At the rVV10 level, ordered Zr0.5Ti0.5Se2 (P2/m, no. 10) (-3% uniaxial strain along [010], other dimensions held) shows a density of states within about 0.2 eV of the Fermi energy of 0.227 states/eV per atom, an energy relative to the unstrained structure of 7.815 meV per atom and an axial stress under uniaxial loading (tensile positive) of -3.349 GPa. According to LDA, VSi2 (I4/mmm, no. 139) (on the lattice of VGe2) has a density of states within about 0.2 eV of the Fermi energy of 0.451 states/eV per atom and a mean Fermi speed of 4.643 10⁵ m/s. According to r²SCAN, RuCo3Ge3Si (R3, no. 146) has a density of states within about 0.2 eV of the Fermi energy of 0.454 states/eV per atom, a near-EF spin polarization of -32.34 % and a largest local magnetic moment (spin contribution) of 0.872 Bohr magnetons. According to GAM, Cr2Ru (Fd-3m, no. 227) has a density of states within about 0.2 eV of the Fermi energy of 0.841 states/eV per atom. According to r²SCAN, Mn2NiGe (P4/mmm, no. 123) has a density of states within about 0.2 eV of the Fermi energy of 0.536 states/eV per atom, a mean Fermi speed of 4.937 10⁵ m/s, a near-EF spin polarization of -9.10 % and a largest local magnetic moment (spin contribution) of 3.708 Bohr magnetons. According to HSE12s, Zr2S (P63/mmc, no. 194) (at 7.5 GPa) has a density of states within about 0.2 eV of the Fermi energy of 0.314 states/eV per atom. According to WC, Ba2IrPtO6 (P-3m1, no. 164) has a density of states within about 0.2 eV of the Fermi energy of 0.862 states/eV per atom. According to LDA, LaC2 (Fm-3m, no. 225) (on the lattice of LaN2) has a density of states within about 0.2 eV of the Fermi energy of 0.871 states/eV per atom and a mean Fermi speed of 5.077 10⁵ m/s. According to r²SCAN, BaIrIn2 (Cmcm, no. 63) (at 2 GPa) has a density of states within about 0.2 eV of the Fermi energy of 0.439 states/eV per atom. According to GGA-PBEsol, Ba2Li6In (P-3m1, no. 164) (remark: doubtful: the k-mesh, or the interpolation on it, may be too coarse) has a density of states within about 0.2 eV of the Fermi energy of 0.617 states/eV per atom. At the GGA-PBEsol level, GeSn8C (R3m) (at 0.5 GPa) shows a density of states within about 0.2 eV of the Fermi energy of 0.227 states/eV per atom. At the PBEsol+SOC level, ScSb (P4/mmm, no. 123) shows a density of states within about 0.2 eV of the Fermi energy of 1.222 states/eV per atom. According to GGA-PBEsol, Au7Al (P-1, no. 2) has a density of states within about 0.2 eV of the Fermi energy of 0.273 states/eV per atom. According to GGA-PBEsol, Ta4V3W (P4/mmm) has a density of states within about 0.2 eV of the Fermi energy of 1.432 states/eV per atom. At the HSE03 level, hcp Zn (P63/mmc) (remark: doubtful: the k-mesh, or the interpolation on it, may be too coarse) shows a density of states within about 0.2 eV of the Fermi energy of 0.200 states/eV per atom and a mean Fermi speed of 14.11 10⁵ m/s. At the OFR2 level, Zr6CuSn (Pm-3, no. 200) shows a density of states within about 0.2 eV of the Fermi energy of 0.690 states/eV per atom. At the LDA level, tetragonal TaRu shows a density of states within about 0.2 eV of the Fermi energy of 1.008 states/eV per atom and a mean Fermi speed of 4.816 10⁵ m/s. According to r2SCAN+D3(BJ), MgSe2 (P-3m1, no. 164) (remark: doubtful) has a density of states within about 0.2 eV of the Fermi energy of 0.605 states/eV per atom. At the LDA+SOC level, NbFeBC (P4/nmm) shows a density of states within about 0.2 eV of the Fermi energy of 0.593 states/eV per atom, a largest local magnetic moment (spin contribution) of 1.361 Bohr magnetons and a maximum on-site orbital magnetic moment (absolute value) of 0.035 Bohr magnetons. According to WC, Mg2Sc2Li (I4/mmm, no. 139) has a density of states within about 0.2 eV of the Fermi energy of 1.041 states/eV per atom. According to GGA-PBEsol, Sn2PbBi2 (I4/mmm, no. 139) (on the lattice of Sn2HgBi2) (remark: doubtful) has a density of states within about 0.2 eV of the Fermi energy of 0.612 states/eV per atom. At the HSE03 level, V6NiPd (Pm-3, no. 200) shows a density of states within about 0.2 eV of the Fermi energy of 1.009 states/eV per atom. According to HSE, LiSc4Ir2 (R-3m, no. 166) has a density of states within about 0.2 eV of the Fermi energy of 0.700 states/eV per atom, an arithmetic mean of the Voigt and Reuss shear moduli of 14.80 GPa, an isotropic Young's modulus in the Voigt–Reuss–Hill (VRH) scheme of 42.38 GPa, a c11 of 120.7 GPa, a c12 of 82.80 GPa and a c13 of 104.6 GPa. At the GGA-PBEsol level, MoCo4Al5 (P4/mmm, no. 123) (-1% biaxial strain in the (100) plane) shows a density of states within about 0.2 eV of the Fermi energy of 0.634 states/eV per atom, an energy relative to the unstrained structure of 1.653 meV per atom and an average in-plane stress (tensile positive) of -2.260 GPa. According to HSE06+D3(BJ), Ge3SSe3Te2 (P3m1, no. 156) (-1.2% biaxial strain in the (0001) plane) has a density of states within about 0.2 eV of the Fermi energy of 0.393 states/eV per atom. According to BEEF-vdW, La2Co2CSi2 (C2/m, no. 12) has a density of states within about 0.2 eV of the Fermi energy of 0.665 states/eV per atom. According to rev-vdW-DF2, LaRuSi2 (Cmcm, no. 63) has a density of states within about 0.2 eV of the Fermi energy of 0.460 states/eV per atom. At the LDA level, Cr2B (I4/mcm, no. 140) (+2% biaxial strain in the (001) plane) shows a density of states within about 0.2 eV of the Fermi energy of 0.979 states/eV per atom. At the r²SCAN level, Yb3InC (Pm-3m, no. 221) (-1% uniaxial strain along [111]) shows a density of states within about 0.2 eV of the Fermi energy of 1.386 states/eV per atom, an energy relative to the unstrained structure of 0.474 meV per atom and an axial stress under uniaxial loading (tensile positive) of -0.570 GPa. According to HSE, BiSbAs2 (R3m) has a density of states within about 0.2 eV of the Fermi energy of 0.118 states/eV per atom. According to PBEsol+SOC, Ti3GaC (Pm-3m) (+3% biaxial strain in the (001) plane, other dimensions held) has a density of states within about 0.2 eV of the Fermi energy of 0.710 states/eV per atom. At the GGA-PBEsol level, CuAg7 (Fm-3m, no. 225) (+2% biaxial strain in the (100) plane, other dimensions held) shows a density of states within about 0.2 eV of the Fermi energy of 0.278 states/eV per atom, an energy relative to the unstrained structure of 10.19 meV per atom and an average in-plane stress (tensile positive) of 4.951 GPa.